Calculated properties

CuVO3 in Cm, (010) surface, 7.8 Å film | PBEsol | average nearest-neighbor distance ⟨dNN⟩ 1.724 Å | distance between the top and bottom atomic planes of the slab 6.952 Å | minimum interatomic distance 1.651 Å
MgCu4P2 (001) in P4_2/mnm, 7.4 Å thick film | r²SCAN | average nearest-neighbor distance ⟨dNN⟩ 2.301 Å | distance between the top and bottom atomic planes of the slab 5.928 Å | minimum interatomic distance 2.225 Å